Computed values

transition-state theory on HSE06-D3(BJ)//r²SCAN+rVV10 run on amorphous SiO2 with 4.1 OH per nm², reaction O-H* + Ta(NMe2)5 → O-Ta(NMe2)4* + HNMe2 (Ta(NMe2)5 = pentakis(dimethylamido)tantalum) at a full inhibitor layer of (dimethylamino)trimethylsilane (bound by SiMe3(NMe2) + H* → SiC3H9* + C2H7N; 2.8 per nm²), 1.45 nm² cell, gas at 10 Pa (remark: not checked against measurements; a higher saddle may lie on the way; one patch of a glass that a learned potential made; the slab has a lower form; with estimated vibrations) finished: log10 of the site-normalized net reaction rate in s⁻¹ at 150 °C, with competing channels neglected = -37.3, log10 of the site-normalized net reaction rate in s⁻¹ at 250 °C, with competing channels neglected = -31.0, log10 of the site-normalized net reaction rate in s⁻¹ at 350 °C, with competing channels neglected = -26.7
transition-state theory on HSE06-D3(BJ)//r²SCAN+rVV10 run on amorphous Si3N4 surface with 4.3 NH2 nm⁻² and 4.3 NH nm⁻², reaction [CH3O3S]* + MoCl5 → Cl* + [CH3O3S]MoCl4 at a full inhibitor layer of methanesulfonic acid (bound by MeSO3H + NH2* → CH3SO3* + NH3; 3.4 per nm²), 1.16 nm² supercell, gas pressure 10 Pa (remark: not checked against measurements; its edge-sharing tetrahedra may be unusually reactive; one patch of a glass that a learned potential made; the slab has a lower form; with estimated vibrations) finished: log10 of the site-normalized net reaction rate in s⁻¹ at 250 °C, with competing channels neglected = -16.5, log10 of the site-normalized net reaction rate in s⁻¹ at 400 °C, with competing channels neglected = -13.3, log10 of the site-normalized net reaction rate in s⁻¹ at 550 °C, with competing channels neglected = -11.2
transition-state theory on optB88-vdW//r²SCAN+rVV10 run on amorphous Al2O3 with 7.2 OH/nm², reaction [C6H4N3]* + MoO2Cl2 → Cl* + [C6H4N3]MoO2Cl at a full inhibitor layer of benzotriazole (bound by benzotriazole + OH* → C6H4N3* + H2O; 3.6 per nm²), less one molecule per cell,, 1.11 nm² supercell, gas pressure 10 Pa (remark: not checked against measurements; from a constrained structure, not a true saddle; one patch of a glass that a learned potential made; the slab has a lower form; with estimated vibrations) finished: log10 of the site-normalized net reaction rate in s⁻¹ at 250 °C, with competing channels neglected = -6.0, log10 of the site-normalized net reaction rate in s⁻¹ at 400 °C, with competing channels neglected = -4.9, log10 of the site-normalized net reaction rate in s⁻¹ at 550 °C, with competing channels neglected = -4.2
transition-state theory on r²SCAN+rVV10 run on clean W(110), reaction AlMe3 → AlMe2* + Me* (AlMe3 = trimethylaluminium) at a full inhibitor layer of bis(dimethylamino)dimethylsilane (bound by SiMe2(NMe2)2 → SiC4H12N* + C2H6N*; 1.3 per nm²), 1.48 nm² supercell, gas pressure 10 Pa (remark: not checked against measurements; from a constrained structure, not a true saddle; the product can fall back, so it assumes a further step that takes 1 s; the top may be a constrained point on the way into the layer; with estimated vibrations) finished: log10 of the site-normalized net reaction rate in s⁻¹ at 150 °C, with competing channels neglected = -5.6, log10 of the site-normalized net reaction rate in s⁻¹ at 250 °C, with competing channels neglected = -7.4, log10 of the site-normalized net reaction rate in s⁻¹ at 350 °C, with competing channels neglected = -8.6
transition-state theory on optB88-vdW//r²SCAN+rVV10 run on Ru(0001)-(2×2)-O (0.25 ML, hcp sites), reaction aniline → C6H6N* + H* (by C-H scission, on the surface's metal atoms), 1.01 nm² supercell, gas pressure 10 Pa (remark: r2SCAN+rVV10 missed its lab check on sticking probabilities; assumes that the H is carried off) finished: log10 of the site-normalized net reaction rate in s⁻¹ at 150 °C, with competing channels neglected = -0.1, log10 of the site-normalized net reaction rate in s⁻¹ at 250 °C, with competing channels neglected = 2.3, log10 of the site-normalized net reaction rate in s⁻¹ at 350 °C, with competing channels neglected = 2.7, log10 of the site-normalized net reaction rate in s⁻¹ at 450 °C, with competing channels neglected = 2.3